Computed values

crystal; system; method; remark; WF [eV]
CeLaTe6; 2D sheet, +1% in-plane biaxial strain; r2SCAN; doubtful; 5.1
C; sheet, +2% biaxial strain in its plane; r2SCAN; -; 4.4
MoSSe; 2D sheet; PBEsol; doubtful; 5.1
Mo3Nb2VS12; sheet, +1.5% biaxial strain in its plane; PBE; -; 6.1
AuC12; 2D sheet; optB88-vdW; -; 4.8
NbSSe; 2D sheet, uniaxially strained in-plane by +4.5%, normal to a shortest lattice vector, remaining dimensions unchanged; r2SCAN; doubtful; 5.8
ordered Hf0.5Ti0.5SeTe; 2D sheet, with the lattice vectors of HfZrSe2Te2; PBE; -; 4.9
WZrTiS6; sheet; PBE; -; 5.5
NiSnO2Cl2; 2D sheet, +0.75% uniaxial strain along the shortest lattice vector; PBE; doubtful; 4.8
NbSn3S4Se4; 2D sheet; PBE; doubtful; 5.4
TiSSe; sheet; PBE; -; 5.4
Re2VS4Se2; 2D sheet, +4% in-plane biaxial strain; PBEsol; doubtful; 4.4
ordered W0.5Mo0.5S2; 2D sheet, uniaxial strain of +1% in the sheet plane, transverse to the shortest primitive vector; PBE+SOC; -; 5.7
CrSe2 (chromium diselenide); 2D sheet; HSEsol; doubtful: this k-mesh is coarse for a metal; 6.5
TiS2 (titanium disulphide); 2D sheet, with the lattice vectors of VS2; HSE06; doubtful: this k-mesh is coarse for a metal; 5.6
PbSnGeS4; 2D sheet; MS2; doubtful; 6.3
CuO (copper monoxide); 2D sheet, with the lattice vectors of SnO; HSE06; doubtful: this k-mesh is coarse for a metal; 4.6
CoWS2Br2; 2D sheet; LDA; doubtful; 5.2
MoReS4; 2D sheet, uniaxial strain of -0.5% in the sheet plane, transverse to the shortest primitive vector; PBE; -; 4.4
NbWS2Te2; 2D sheet; r2SCAN; doubtful; 4.9
HfMoSe2Te2; 2D sheet; PBE; doubtful; 5.0
MnFeBr4; 2D sheet; PBEsol; -; 5.2
SnTiSe4; 2D sheet; RPBE+SOC; -; 5.6
WVSe2Te2; 2D sheet, +6% uniaxial strain along the shortest lattice vector; PW91; doubtful; 4.8
VZrSe4; sheet; PBE; -; 5.5
WNbS3Se; 2D sheet; r2SCAN; doubtful; 6.0
FeCoO4; 2D sheet, +4% in-plane biaxial strain; r2SCAN; doubtful; 7.5
TaSe2 (tantalum(IV) selenide); 2D sheet, with the lattice vectors of MoSe2; PBE+rVV10L; -; 5.2
NbSe2; sheet, +3.6% biaxial strain in its plane; PBEsol; -; 5.7
Zr2WVSe8; 2D sheet; HSE06; doubtful: this k-mesh is coarse for a metal; 5.5
CoRhS2Br2; sheet; LDA; doubtful; 5.9
SnSeTe; sheet; PBEsol; doubtful; 5.3